Calculated properties

Compound; Symmetry; Case; Functional; Remark; Conduction band minimum below the vacuum level [eV]
(010)-oriented GeSi2N4 surface; P2_1/m, monoclinic; 5.9 Å thick; GGA-PBEsol; -; 4.55
B4N3P; R-3m; sheet, 3 layers; PBE+D3(BJ); doubtful; 3.15